First-principles data

The O atom (of those within 4 Å) whose 1s level changes most at an O vacancy (charge 0) in a-GaZnO (Ga:Zn = 1:1) was studied in LAK with a full core hole on r²SCAN geometries (remark: such values missed their lab check; a learned potential made the glass; some sites include a lasting rearrangement of the glass), where its shift of the O K-edge absorption onset relative to the same atom without the defect, mean over the 4 sites bonded to 3 Ga equals -0.51 eV, its shift in the O K-edge absorption threshold from that of the same atom with no defect, average of the 6 sites with bonds to 1 gallium and 2 zinc atoms equals -0.34 eV, its shift in the O K-edge absorption threshold from that of the same atom with no defect, average of the 5 sites with bonds to 1 gallium and 3 zinc atoms equals 0.16 eV, its average shift in the center of gravity of the O K-edge absorption spectrum relative to the same atom without the defect (32 sites) equals 0.04 eV, its lowest value over 32 sites of the oxygen K-edge X-ray absorption centroid shift, referenced to the same atom without the defect equals -0.46 eV and its O K-edge absorption centroid shift relative to the same atom without the defect, maximum over 32 sites equals 0.55 eV.

An O atom (bonded to 1 Si at 1.58 Å and 1 Hf at 2.01 Å with an angle of 117°; 3.4 Å from the defect's centre; 0.3 Å into the amorphous SiO2 from the interface) at an O vacancy with 2 Al in place of 2 Hf beside it (charge +2; 1.2 Å into the monoclinic HfO2 from the interface) in a stack of (001)-oriented monoclinic HfO2 on amorphous SiO2 was studied in HSE06 ΔSCF (remark: atoms' shifts narrowly missed their lab check; one small model of the interface; atoms move off their sites), where its O 1s CLS vs. the same atom with the defect absent equals -0.06 eV.

Within hybrid DFT (HSE06), Os at the Zr position (OsZr) in m-ZrO2 (charge -3, spin 1/2, about C1 symmetry, nucleus: Zr with 7 O at 2.05 to 2.36 Å, 3.65 Å from the atom with the most spin) (remark: hardly checked against measurements for such a metal; this charge is never the stable one; the isotropic part is numerically unsure by about 3 MHz; the isotropic part lacks core polarization) is found to have a zirconium-91 principal hyperfine coupling (smallest in magnitude) of -4.29 MHz, an intermediate-magnitude principal value of the ⁹¹Zr hyperfine tensor of -4.88 MHz and a ⁹¹Zr principal hyperfine coupling constant of largest magnitude of -6.61 MHz.

Within DFT (r2SCAN), an O atom (neighbours Ga at 1.93 Å (which has 4 O), In at 2.04 Å (4 O), In at 2.22 Å (5 O), Zn at 2.23 Å (5 O); 2.28 Å from the defect) at an O vacancy holding one H (charge -1; as H on metal; the missing O was bonded to 1 In, 2 Ga and 1 Zn; nearest metals Ga at 1.8 Å, Ga at 2.2 Å, In at 2.5 Å, Ga at 3.0 Å and Zn at 3.2 Å) in amorphous phase of In-Ga-Zn-O with 3:2:1 cation stoichiometry (remark: not checked against measurements; a learned potential made the glass; it may ionize in a larger cell; metals trap two of the electrons, and in HSE06 such forms are almost never as stable as charge +1; includes a lasting rearrangement of the glass; without the cell's charged background, about 0.2 eV higher per unit of positive charge; with the core hole its sign may differ) is found to have an initial-state ΔBE(O 1s) vs. the O mean in the defect-free film of -0.21 eV and an initial-state contribution to the O 1s binding energy shift, referenced to the same atom with no defect present of -0.75 eV.

Within r²SCAN-D4//ωB97X-D3(BJ), the gas-phase abstraction Ru(acac)3 + H → Ru(CH3C(O)CHC(CH2)O)(acac)2 + H2 (acac: acetylacetonate) (remark: the same calculation in ωB97M-V missed its lab check on activation energies) is found to have an enthalpic barrier at 298 K from infinitely separated reactants along the triplet reaction path of -8.7 kJ mol⁻¹.

the gas-phase reaction MoH2Cp2 + C6H5OH → MoH2(OC6H5)Cp + CpH (second reactant: a molecular model of a phenolic hydroxyl; surface modeled: an oxidised carbon mask, or a resist) was studied in ωB97X-D3(BJ), where its length of the new molybdenum–oxygen bond in the first reaction product equals 1.85 Å, its Mayer bond order between the newly bonded Mo and O atoms in the first product equals 0.86, its Hirshfeld atomic charge of molybdenum in product 1 equals 0.47 e, its new H–C bond length in the second product equals 1.11 Å and its Mayer's bond order for the new hydrogen-carbon bond in the second-listed product equals 0.92.

a zero-bias junction of FE Hf0.5Zr0.5O2(001) (Pca2_1) with O-terminated IrO2(100) on both sides (8 cation planes thick, ordered alloy, rutile IrO2 strained to fit the film, abrupt single-domain model, polarization counted from cubic fluorite, with 1 O added for each outermost cation at its top interface, polarized away from the top interface, at the interface that the polarization points toward) was studied in r²SCAN+rVV10 (remark: not checked against measurements; the film became distorted at an interface; the film reconstructed here), where its interfacial Zr–Ir contact density (Zr in the film, Ir in the electrode) equals 7.6 per nm², its minimum distance between Zr in the film and Ir in the electrode equals 2.96 Å and its average Zr–Ir contact length (Zr in the film, Ir in the electrode) equals 3.26 Å.

Within HSE06 ΔSCF on r²SCAN geometries, the O atom (of those within 4 Å) whose 1s level changes most at an O vacancy (charge +2) in amorphous In-Zn oxide (In:Zn = 1:5) (remark: not checked against measurements; a learned potential made the glass; some sites aren't minima in HSE06; some sites include a lasting rearrangement of the glass) is found to have a 1-standard-deviation spread of the O 1s XPS chemical shift over 25 sites of 0.42 eV.

W on Si's site at the threading edge (a-type) dislocation in SiC in P63mc (4H polytype, Burgers vector 1/3⟨11-20⟩, line along [0001], glide plane (1-100), lowest core structure found, one defect per 10.1 Å of line) was studied in dielectric-dependent r²SCAN hybrid on r²SCAN geometries (remark: the same calculation in r2SCAN missed its lab check in Si; may not be converged with the cell's size; a better reconstructed core would probably bind less), where its segregation energy from the bulk (charge state +1) to the dislocation core (charge state 0), Fermi level at mid-gap, sign chosen so that positive means attraction equals 3.93 eV.

Within DFT (r2SCAN), the P–Y complex (PSi–YZr) in zircon-type ZrSiO4 (charge 0, C2v symmetry, atom: the defect's P, with 4 O as neighbours) is found to have an Einstein wavenumber ν̃_E in the stiffest direction with the remaining atoms held fixed of 801 cm⁻¹, an Einstein wavenumber along the intermediate principal axis (all other atoms fixed) of 740 cm⁻¹ and an Einstein-oscillator wavenumber ν̃_E for one atom vibrating along its axis of smallest force constant in an otherwise rigid lattice of 693 cm⁻¹.

A B interstitial defect (B_i) in rock-salt PbSe in Fm-3m was studied in hybrid DFT (HSE06) (remark: a lower state may be missing; spin-orbit coupling matters here, and is left out; this method missed its lab check), where its charge-state transition level (1+/3+) referenced to the VBM equals 0.66 eV and its charge-state transition level (1+/3+) under the CBM equals 0.06 eV.

An In atom (bonded to 4 O; to 5 O without the defect; 2.51 Å from the defect) at an O vacancy (charge +2; the missing O was bonded to 4 In; nearest metals In at 1.7 Å, In at 2.5 Å, In at 2.7 Å, In at 2.7 Å and Zn at 3.5 Å) in a-InZnO (In:Zn = 1:1) was studied in DFT (r2SCAN) (remark: not checked against measurements; a learned potential made the glass; the structure isn't a minimum in HSE06; without the cell's charged background, about 0.2 eV higher per unit of positive charge; with the core hole its sign may differ), where its initial-state ΔBE(In 1s) vs. the In mean in the defect-free film equals 0.51 eV and its initial-state contribution to the In 1s binding energy shift, referenced to the same atom with no defect present equals 0.04 eV.

The N–Sr complex (NO–SrHf) in ordered Hf0.5Zr0.5O2 in Pc (polar orthorhombic polymorph, (001) planes occupied alternately by hafnium and zirconium, defect of net charge +1 at the oxygen position 2.04 to 2.13 Å from 2 Hf and 2.17 Å from 1 Zr) was studied in DFT (r2SCAN), where its O Bader charge (one atom, 3.0 Å from the defect center) equals -1.33 e, its Hf Bader charge (one atom, 3.0 Å from the defect center) equals 2.60 e, its mean Bader charge on 2 O atoms at 3.2 Å from the defect centre equals -1.35 e, its mean Bader charge on 3 O atoms at 3.4 Å from the defect centre equals -1.33 e, its Hf Bader charge (one atom, 3.4 Å from the defect center) equals 2.63 e and its O Bader charge (one atom, 3.6 Å from the defect center) equals -1.33 e.

Within transition-state theory on RPBE//r²SCAN+rVV10, the reaction Ga(CH3)2* + H* → GaCH3* + CH4(g) (elimination from an adsorbed fragment; the group's CH3 leaves with the other site's H, and its Ga atom bonds to that site) at two bonded surface atoms (Si-Ga(CH3)2 and Si-H) on otherwise hydrogen-covered (110) surface of silicon (A_cell = 1.25 nm²) (remark: not checked against measurements) is found to have a log₁₀[k(400 °C)/s⁻¹] for the barrier-crossing step of -1.7, a log₁₀[k(600 °C)/s⁻¹] for the barrier-crossing step of 1.7, a log₁₀[k(800 °C)/s⁻¹] for the barrier-crossing step of 3.8 and a log₁₀[k(1000 °C)/s⁻¹] for the barrier-crossing step of 5.3.

Within DFT (r2SCAN), Mn on C's site in C in Fd-3m (net spin 2 μB at charge +1 and 1 μB at charge 0) (remark: such energies were too low in their lab check) is found to have a vertical photoluminescence energy for electron capture at charge +1 of 3.26 eV, a vertical electron photoionization energy of the defect in charge state 0 of 3.38 eV, a vertical emission energy for radiative capture of a hole by the defect in charge state 0 of 0.98 eV and a vertical excitation energy from the VBM to the defect level, initial charge state +1 of 1.09 eV.

Within DFT (r2SCAN), W diffusion via vacancies in hexagonal NbSi2 in P6_222 (on the Nb sublattice, in a pair with one Nb vacancy) (remark: not checked against measurements; activation energies built on it missed their lab check) is found to have a 3D migration barrier of 5.49 eV and a maximum saddle-point energy of the dopant-moving jumps, with the lowest dopant–vacancy pair as zero of 5.49 eV.